When the reaction Ge-H* + SiH4 → Ge-SiH3* + H2 on Ge(100)-(2×1), with one H on each dimer atom (1.28 nm² cell) is calculated with r2SCAN+rVV10 (remark: this method missed its lab check on barriers; other bonds change too), the activation barrier from the adsorbed state is 1.82 eV and the TS energy relative to separated reactants is 1.61 eV.
We ran HSE06-D3(BJ)//r2SCAN+rVV10 on the reaction O-H* + Hf(OMe)4 → O-Hf(OMe)3* + MeOH (first ligand exchange) on α-cristobalite SiO2(101) with 4.9 single silanols per nm² (1.63 nm² cell) (remark: r2SCAN+rVV10 missed its lab check on barriers) and found that its activation energy from the adsorbed state is 0.01 eV, its transition state energy with respect to the isolated reactants is -1.38 eV, its reverse reaction barrier relative to the adsorbed product state is 0.59 eV and its effective energy barrier including the desorption step (largest climb from any state to any later state) is 0.78 eV.
When the reaction O-H* + AlMe3 → O-AlMe2* + CH4 (AlMe3 = trimethylaluminium) on a-HfO2 with an OH site density of 6.7 sites/nm² (1.19 nm² cell) is calculated with HSE06-D3(BJ)//r2SCAN+rVV10 (remark: r2SCAN+rVV10 missed its lab check on barriers; one patch of a glass that a learned potential made), the activation barrier from the adsorbed state is 0.49 eV and the TS energy relative to separated reactants is -1.35 eV.
We ran optB88-vdW//r2SCAN+rVV10 on the reaction PCl3 → PCl2* + Cl* on amorphous Al2O3 with 7.2 OH per nm² (1.11 nm² cell) (remark: r2SCAN+rVV10 missed its lab check on barriers; a lower path may exist; includes a surface proton's move; one patch of a glass that a learned potential made; the slab has a lower form) and found that its activation barrier from the adsorbed state is 0.98 eV.
We ran RPBE//r2SCAN+rVV10 on the reaction EtOH → C2H5O* + H* (by C-H scission; EtOH = ethanol) on bare Mo(110) (1.12 nm² cell) (remark: r2SCAN+rVV10 missed its lab check on barriers) and found that its activation barrier from the adsorbed state is 0.79 eV and its TS energy relative to separated reactants is 0.65 eV.
We ran HSE06-D3(BJ)//r2SCAN+rVV10 on the reaction NH2* + Hacac → acac* + NH3 (Hacac = acetylacetone (enol)) on amorphous Si3N4 with 4.3 NH2 and 4.3 NH per nm² (1.16 nm² cell) (remark: r2SCAN+rVV10 missed its lab check on barriers; a higher saddle may lie on the way; its edge-sharing tetrahedra may be unusually reactive; one patch of a glass that a learned potential made; the slab has a lower form) and found that its activation barrier from the adsorbed state is 0.87 eV and its TS energy relative to separated reactants is 0.12 eV.
When the reaction benzaldehyde → C7H5O* + H* (by C-H scission) on bare Ru(0001) slab (1.01 nm² cell) is calculated with r2SCAN+rVV10 (remark: this method missed its lab check on barriers), the activation barrier from the adsorbed state is 0.44 eV and the TS energy relative to separated reactants is -3.41 eV.
When the reaction H* + H* → H2(g) (recombinative desorption; both atoms leave one Ge atom) with both atoms from the first of two neighbouring top atoms that aren't dimerised (GeH-H and GeH-H) on H-covered Si(001)-2×1, with its top three layers of Ge (2.36 nm² cell) is calculated with ωB97M-V//r2SCAN+rVV10 (remark: r2SCAN+rVV10 missed its lab check on barriers), the activation energy E_a is 1.83 eV and the reverse reaction barrier relative to the adsorbed product state is 0.62 eV.
When the etch step *InF4 + *O + HF(g) + HF(g) → *InF4-F + *O-H + HF(g) (HF splitting its H-F bond over InF4 and O, with a second HF as the proton's relay) on fluorinated bixbyite In2O3(111) with 10.1 F/nm² (1.78 nm² cell) is calculated with ωB97M-V//r2SCAN+rVV10 (remark: not checked against measurements; a barrierless path may exist; a higher saddle may lie on the way; other bonds change too; the saddle covers only a later part of the step; the saddle may be that of another motion; the surface has many forms, and lower ones may exist), the activation energy from the adsorbed state is 0.57 eV and the overall activation barrier including product desorption (maximum energy increase from any state to a subsequent one) is 1.06 eV.
We ran rev-vdW-DF2//r2SCAN+rVV10 on the etch step (*Si)3Si• + CH3Cl(g) → (*Si)3SiCl + CH3(g) (the dangling bond taking Cl from CH3Cl) on mono-F-terminated Si(111), one F per top-layer Si (1.15 nm² cell) (remark: r2SCAN+rVV10 missed its lab check on barriers; semilocal DFT tends to lower or remove radicals' barriers) and found that its activation energy from the adsorbed state is 0.20 eV, its TS energy relative to separated reactants is -0.13 eV, its activation energy of the reverse reaction, measured from the adsorbed products is 0.30 eV and its overall activation barrier including product desorption (maximum energy increase from any state to a subsequent one) is 0.20 eV.
We ran rev-vdW-DF2//r2SCAN+rVV10 on the reaction HfCpCl3 → Hf(C5H5)Cl2* + Cl* (HfCpCl3 = trichloro(cyclopentadienyl)hafnium) on amorphous Ta2O5 with 4.7 OH per nm² (1.27 nm² cell) (remark: r2SCAN+rVV10 missed its lab check on barriers; includes a surface proton's move; one patch of a glass that a learned potential made; the saddle may be that of another motion; the slab has a lower form) and found that its activation barrier from the adsorbed state is 1.03 eV.
When the reaction HCl(g) → Cl* + H* (dissociative adsorption) at the two atoms of one dimer (bare As and bare As) on clean GaAs(001) beta2(2x4) (the dimer is a top one, 2.55 nm² cell) is calculated with rev-vdW-DF2//r2SCAN+rVV10 (remark: r2SCAN+rVV10 missed its lab check on barriers; the saddle may be that of another motion), the forward barrier from an intermediate state is 1.71 eV, the transition state energy with respect to the isolated reactants is 0.53 eV and the reverse barrier relative to an intermediate state is 1.12 eV.